Ir1 Ni3 Ti2 (R-3m) | r²SCAN | average volume per atom 13 Å^3/atom
Al1 In2 Pd9 (Immm), +2.4% (001) biaxial strain, out-of-plane dimension fixed | HSEsol | calculated band-gap energy 0.0 eV
cooperite (PtS), biaxially strained by -0.8% in the (110) plane | PBEsol (remark: without LO-TO splitting) | top zone-centre optical mode 480 cm-1
ordered Mg0.25Cd0.75Se0.25Te0.25S0.5 (Amm2) | r²SCAN | average volume per atom 28 Å^3/atom
La4 Li1 S8 Y1 (I-4) | r²SCAN (remark: doubtful: the cell and its end members may not have kept one structure) | excess enthalpy over a mechanical mixture of I-4 La5LiS8 and I-4 Y5LiS8 4.055 meV/atom
Au1 Ba4 C2 Li1 O10 (I-42m) | r²SCAN | average electron effective mass 1.87 m_0
K2CdGeS4 (C2) | HSE06 (remark: without LO-TO splitting) | top zone-centre optical mode 392 cm-1
Lu1 Y4 (I4/m), same cell size and shape as LaY4 | HSE06 | N(E) within ~0.2 eV of E_F 1.562 states/eV per atom